Computed values

Compound & Symmetry & Case & Theory & Shortest Cl-Ir distance [Å] & Distance of Cl from the nearest ideal Ir site [Å] \\
\hline
Ir & Fm$\bar{3}$m, No. 225 & interstitial chlorine ($\mathrm{Cl_{i}}$), ground-state configuration, Cl adjacent to 4 Ir & r²SCAN & 2.08 & 1.67 \\